First-principles data

Crystal  System  Functional  Remark  Quadrupole coupling C_Q of ¹⁷O [MHz]
In2O3 (amorphous)  O atom (bonded to 3 In; 3.05 Å from the defect) at an O vacancy holding one H (charge +1; as H on metal; the missing O was bonded to 3 In; nearest metals In at 2.0 Å, In at 2.2 Å, In at 2.5 Å, In at 3.2 Å and In at 3.7 Å)  LAK on r2SCAN geometries  such values missed their lab check; a learned potential made the glass  5.63